DFT results

compound & symmetry & case & theory & remark & E$_{b}$ of interstitial H to the vacancy (no ZPE, E$_{b}$ > 0 for attraction) [eV] & H–vacancy binding energy (relative to interstitial H, positive for attraction, with r2SCAN ZPE correction) [eV] \\
\hline
hexagonal pentatitanium trisilicide & P6$_{3}$/mcm & hydrogen trapped by the silicon vacancy, H next to 3 Ti & r²SCAN+rVV10 on rescaled r²SCAN geometries & not checked against measurements & 0.40 & 0.34 \\
hexagonal hafnium diboride & P6/mmm & hydrogen trapped by the hafnium vacancy, H next to 1 B & RPBE on rescaled r²SCAN geometries & not checked against measurements & 1.23 & 1.26 \\
tetragonal moly disilicide & I4/mmm & hydrogen trapped by the silicon vacancy, H next to 1 Mo and 4 Si & r²SCAN+rVV10 on rescaled r²SCAN geometries & not checked against measurements & 1.65 & 1.72 \\